We ran optB88-vdW on CaRuCuSi2 (space group I-4m2) and found that its density of states within about 0.2 eV of the Fermi level is 0.552 states/eV per atom.

We ran DFT-PBEsol on CdZn4Te5 (space group R-3m) (remark: doubtful) and found that its density of states within about 0.2 eV of the Fermi level is 0.417 states/eV per atom.

We ran DFT-r2SCAN on Ru6PtNi2 (space group P-3m1) and found that its density of states within about 0.2 eV of the Fermi level is 1.207 states/eV per atom.

When A15 Nb3Si (space group Pm-3n) (+1.2% biaxial strain in the (111) plane) is calculated with DFT-r2SCAN, the density of states within about 0.2 eV of the Fermi level is 1.283 states/eV per atom, the energy relative to the unstrained cell is 3.646 meV/atom and the mean in-plane stress, positive in tension is 3.090 GPa.

We ran DFT-PBEsol on Sc3CuO (space group Cmcm) (at 3 GPa) and found that its density of states within about 0.2 eV of the Fermi level is 0.853 states/eV per atom.

When Pd2AuCuSn4 (space group P-3m1) is calculated with LDA (VWN) (remark: doubtful), the density of states within about 0.2 eV of the Fermi level is 0.385 states/eV per atom.

We ran DFT-HSE06 on the lanthanum iridium tin silicide LaIr2SnSi (space group I4mm) and found that its density of states within about 0.2 eV of the Fermi level is 0.266 states/eV per atom.

We ran r²SCAN+SOC on the cesium sodium zinc fluoride Cs2NaZnF6 (space group Fm-3m) ((111) in-plane biaxial strain of -0.5%) (remark: doubtful: the average over energy may be far from the value at the Fermi level itself, and can even change the other way) and found that its density of states within about 0.2 eV of the Fermi level is 0.919 states/eV per atom.

We ran DFT-PBEsol on the manganese rhodium antimonide Mn2Rh3Sb (space group P-3m1) and found that its density of states within about 0.2 eV of the Fermi level is 0.601 states/eV per atom, its spin polarisation near the Fermi level is -6.95 %, its largest spin moment on one atom is 3.750 μB, its magnetocrystalline anisotropy (positive for an easy axis) is 0.025 meV/atom, its magnetocrystalline anisotropy per volume (positive for an easy axis) is 0.278 MJ/m³ and its orbital moment of the most magnetic element is 0.021 μB.

When ZrV2C2 (space group R-3m) is calculated with DFT-r2SCAN, the density of states within about 0.2 eV of the Fermi level is 0.376 states/eV per atom.

When Rh4GaGe3 (space group R3) is calculated with DFT-r2SCAN, the density of states within about 0.2 eV of the Fermi level is 0.579 states/eV per atom.

When In2AsAl2P5 (space group I-4m2) is calculated with HISS+SOC (remark: doubtful), the density of states within about 0.2 eV of the Fermi level is 0.072 states/eV per atom.

When Co2RuNi2Al5 (space group P4mm) (-1.5% uniaxial strain along [001]) is calculated with DFT-r2SCAN, the density of states within about 0.2 eV of the Fermi level is 0.334 states/eV per atom, the spin polarisation near the Fermi level is 16.61 % and the largest spin moment on one atom is 0.654 μB.

We ran OFR2 on Fe6AlSn (space group P4/mmm) and found that its density of states within about 0.2 eV of the Fermi level is 0.845 states/eV per atom, its spin polarisation near the Fermi level is -41.37 % and its largest spin moment on one atom is 2.578 μB.

When the Nb-Au compound NbAu2 (space group P6/mmm) is calculated with rSCAN, the density of states within about 0.2 eV of the Fermi level is 0.308 states/eV per atom and the mean Fermi velocity is 6.136 10⁵ m/s.

When the Hf-Hg-Ga compound HfHgGa2 (space group P4/mmm) is calculated with DFT (LDA), the density of states within about 0.2 eV of the Fermi level is 0.330 states/eV per atom and the mean Fermi velocity is 7.494 10⁵ m/s.

We ran DFT-r2SCAN on FeRh2Ge (space group Fm-3m) (on the lattice of FeCo2Ge) and found that its density of states within about 0.2 eV of the Fermi level is 0.874 states/eV per atom, its mean Fermi velocity is 2.573 10⁵ m/s, its spin polarisation near the Fermi level is -72.11 % and its largest spin moment on one atom is 3.048 μB.

When the Fe-Co compound Fe2Co (space group P-3m1) ((0001) in-plane biaxial strain of +2.4%, no out-of-plane cell relaxation) is calculated with DFT-HSE06, the density of states within about 0.2 eV of the Fermi level is 0.340 states/eV per atom, the spin polarisation near the Fermi level is -36.52 % and the largest spin moment on one atom is 3.050 μB.

When L21 AlCu2Ti is calculated with SCAN, the density of states within about 0.2 eV of the Fermi level is 0.392 states/eV per atom and the mean Fermi velocity is 5.453 10⁵ m/s.

We ran DFT-PBEsol on Mo2S3 (dimolybdenum trisulfide) (space group P21/m) ((001) in-plane biaxial strain of +2.25%) (remark: doubtful: the average over energy may be far from the value at the Fermi level itself, and can even change the other way) and found that its density of states within about 0.2 eV of the Fermi level is 0.407 states/eV per atom.

We ran PBEsol+SOC on the Cr-Pt-In compound CrPt6In (space group P4/mmm) and found that its density of states within about 0.2 eV of the Fermi level is 1.025 states/eV per atom, its largest spin moment on one atom is 2.426 μB and its largest orbital moment on one atom, in size is 0.141 μB.

We ran TM on Pt (platinum) (space group R-3m) ((0001) in-plane biaxial strain of +1%) and found that its density of states within about 0.2 eV of the Fermi level is 1.887 states/eV per atom, its mean Fermi velocity is 3.306 10⁵ m/s, its energy relative to the unstrained cell is 4.165 meV/atom and its mean in-plane stress, positive in tension is 3.563 GPa.

When NaC (space group Fm-3m) is calculated with DFT-r2SCAN, the density of states within about 0.2 eV of the Fermi level is 1.084 states/eV per atom, the mean Fermi velocity is 3.502 10⁵ m/s and the energy relative to the I41/acd structure is 2491 meV/atom.

When the lanthanum manganese aluminum selenide La2MnAlSe6 (space group Fm-3m) is calculated with DFT-r2SCAN, the density of states within about 0.2 eV of the Fermi level is 0.221 states/eV per atom, the spin polarisation near the Fermi level is 75.60 % and the largest spin moment on one atom is 3.829 μB.

We ran MS-B86bl on the barium neodymium manganese oxide BaNdMn2O5 (space group P4/mmm) and found that its density of states within about 0.2 eV of the Fermi level is 0.207 states/eV per atom, its spin polarisation near the Fermi level is 35.82 % and its largest spin moment on one atom is 3.759 μB.

We ran vdW-DF-cx on ScZr2Cu3Al3 (space group Amm2) and found that its density of states within about 0.2 eV of the Fermi level is 0.569 states/eV per atom.

We ran DFT-HSE06 on the barium titanium tantalum oxide Ba2TiTaO6 (space group Fm-3m) (P = 1.5 GPa) and found that its density of states within about 0.2 eV of the Fermi level is 0.167 states/eV per atom.

We ran r²SCAN+SOC on Ta5W4Mo (space group P4/mmm) (-1.5% uniaxial strain along [110]) and found that its density of states within about 0.2 eV of the Fermi level is 0.679 states/eV per atom.

When fluorite-type americium(IV) oxide ((001) in-plane biaxial strain of +2.25%) is calculated with DFT-r2SCAN (remark: doubtful), the density of states within about 0.2 eV of the Fermi level is 0.733 states/eV per atom, the mean Fermi velocity is 2.364 10⁵ m/s and the spin polarisation near the Fermi level is 100 %.

When the Fe-Mn-Pt compound Fe2Mn3Pt (space group P-3m1) is calculated with DFT (LDA), the density of states within about 0.2 eV of the Fermi level is 0.993 states/eV per atom, the spin polarisation near the Fermi level is 65.66 % and the largest spin moment on one atom is 2.488 μB.

We ran MS-PBEl on ε1-Cu3Ge (space group Pmmn) and found that its density of states within about 0.2 eV of the Fermi level is 0.270 states/eV per atom.

Experimentally, V2O3 (R-3c) has an ordered moment of 1.2 μB (for V). When karelianite (vanadium trioxide) is calculated with DFT (LDA), the density of states within about 0.2 eV of the Fermi level is 0.616 states/eV per atom, the spin polarisation near the Fermi level is -5.46 % and the largest spin moment on one atom is 0.823 μB.